Computed values

r2SCAN meta-GGA predicts that Mg$_3$Cd$_3$S$_4$Te$_2$ (P3m1) (remark: without LO-TO splitting) has a highest optical phonon frequency at Γ of 387 cm^-1.
HSE06 hybrid DFT gives Ca6SiGeO2 (Imm2) (at 2 GPa) (remark: without LO-TO splitting) a highest optical phonon frequency at Γ of 404 cm^-1.
MACE-MPA-0+D3(BJ) (machine-learned potential) predicts that AlSbSiS (P3m1) (remark: without LO-TO splitting) has a highest optical phonon frequency at Γ of 409 cm^-1.
HSE06 hybrid DFT predicts that HfRhPtAu (Pmmm) (remark: without LO-TO splitting) has a highest optical phonon frequency at Γ of 194 cm^-1.